Q: What does OFR2 give for YNiAl in P-62m?
A: The ΔE$_f$ is -0.61 eV/atom.

In experiments on TeO3 (R-3c), the formation enthalpy is -352 kJ/mol.
Task: estimate the WC result for β-TeO$_3$.
Answer: ΔE$_f$ -0.93 eV/atom

Q: What does DFT-LDA give for intermetallic Ta$_2$V$_3$W in R$\bar{3}$m, no. 166?
A: The ΔE$_f$ is -0.12 eV/atom.

Task: estimate the r2SCAN meta-GGA result for In6WO12 in R-3.
Answer: ΔE$_f$ -1.94 eV/atom

Task: estimate the DFT (PBEsol) result for ordered Hf$_{0.5}$Zr$_{1.5}$Ge$_{0.5}$Si$_{0.5}$ in C2, no. 5.
Answer: ΔE$_f$ -0.81 eV/atom

Task: estimate the r2SCAN+rVV10 result for Mn$_3$Te$_4$ (manganese telluride) in R$\bar{3}$m, no. 166.
Answer: ΔE$_f$ -0.47 eV/atom

Task: estimate the HSE06 hybrid DFT result for SrTa$_2$S$_6$ (strontium tantalum sulfide) in P$\bar{3}$1m, no. 162.
Answer: ΔE$_f$ -1.28 eV/atom

Q: What does r2SCAN+D3(BJ) give for ordered K$_{0.5}$Rb$_{0.5}$Au in P4/mmm, no. 123?
A: The ΔE$_f$ is -0.28 eV/atom.

Task: estimate the PET-OMAD-S (machine-learned potential) result for Ti$_4$N$_3$ (titanium nitride) in Cmmm, no. 65.
Answer: ΔE$_f$ -1.82 eV/atom

Q: What does HSE06 hybrid DFT give for Ca$_3$VO$_4$ (calcium vanadium oxide) in Cmmm, no. 65 (remark: not the ground state)?
A: The ΔE$_f$ is -2.83 eV/atom.

Q: What does BLYP give for CdSnAsSb in R3m, no. 160?
A: The ΔE$_f$ is -0.12 eV/atom.

Q: What does r2SCAN meta-GGA give for KTaF$_6$ (potassium tantalum fluoride) in Fm$\bar{3}$m, no. 225?
A: The ΔE$_f$ is -3.49 eV/atom.

Task: estimate the r2SCAN meta-GGA result for Ga$_2$Al$_3$PBi$_4$ in R3m, no. 160.
Answer: ΔE$_f$ -0.07 eV/atom

Task: estimate the HSE06+D3(BJ) result for ordered Zr$_3$Se$_{0.5}$S$_{1.5}$ in Amm2, no. 38.
Answer: ΔE$_f$ -1.50 eV/atom

Q: What does PET-OMAD-S (machine-learned potential) give for Na2CdSiS2Se2 in Fmm2?
A: The ΔE$_f$ is -0.79 eV/atom.

Task: estimate the DFT-LDA result for RbNaPH in P3m1, no. 156.
Answer: ΔE$_f$ -0.39 eV/atom

Q: What does DFT (PBEsol) give for SrAg$_2$P$_4$ (strontium silver phosphide) in I4/mmm, no. 139?
A: The ΔE$_f$ is -0.24 eV/atom.

Q: What does GAM give for BaBi2S4 in R-3m (remark: doubtful: it includes the strain energy of another functional's geometry)?
A: The ΔE$_f$ is -0.65 eV/atom.

Task: estimate the DFT-LDA result for Mg$_5$AsP$_7$ in Cm, no. 8 (remark: doubtful: it includes the strain energy of another functional's geometry).
Answer: ΔE$_f$ -0.43 eV/atom

Task: estimate the DFT-LDA result for Ti$_2$Ir$_2$BiSb (titanium iridium bismuth antimonide) in P$\bar{4}$m2, no. 115.
Answer: ΔE$_f$ -0.63 eV/atom

Q: What does DFT (PBEsol) give for Cs2PbCl6 in P-3m1?
A: The ΔE$_f$ is -1.40 eV/atom.

Task: estimate the rev-vdW-DF2 result for intermetallic Rh$_4$TiAl$_5$ in P4/mmm, no. 123 (remark: doubtful: it includes the strain energy of another functional's geometry).
Answer: ΔE$_f$ -0.92 eV/atom

Q: What does r2SCAN+D3(BJ)-ATM give for Ti4AgAl3 in I4/mmm?
A: The ΔE$_f$ is -0.33 eV/atom.

Q: What does DFT (PBEsol) give for Ca$_2$ZnO$_3$ (calcium zinc oxide) in Immm, no. 71?
A: The ΔE$_f$ is -2.38 eV/atom.

Task: estimate the DFT-LDA result for CuC$_2$N$_3$ in Cmcm, no. 63 (remark: doubtful: it includes the strain energy of another functional's geometry).
Answer: ΔE$_f$ 0.25 eV/atom

Task: estimate the r2SCAN+rVV10 result for M-type LuTaO$_4$ in C2/c, no. 15.
Answer: ΔE$_f$ -3.58 eV/atom

Task: estimate the OFR2 result for intermetallic Mg$_2$RuInGa$_2$ in C2/m, no. 12.
Answer: ΔE$_f$ -0.17 eV/atom

Q: What does DFT-LDA give for ZrV$_2$GaN (zirconium vanadium gallium nitride) in Cmcm, no. 63 (remark: doubtful: it includes the strain energy of another functional's geometry)?
A: The ΔE$_f$ is -0.91 eV/atom.

Q: What does r2SCAN+D3(BJ)-ATM give for Lu4N2O3 in C2/m (remark: doubtful: it includes the strain energy of another functional's geometry)?
A: The ΔE$_f$ is -2.87 eV/atom.

Task: estimate the DFT (PBEsol) result for LiMg$_3$Ge$_8$ (lithium magnesium germanide) in R$\bar{3}$m, no. 166.
Answer: ΔE$_f$ -0.11 eV/atom

Q: What does r2SCAN+rVV10 give for Mo$_3$N$_2$ (molybdenum nitride) in R$\bar{3}$m, no. 166?
A: The ΔE$_f$ is -0.48 eV/atom.

Q: What does HSE06+D3(BJ) give for Ti3Sn2S5Se5 in P3m1?
A: The ΔE$_f$ is -1.03 eV/atom.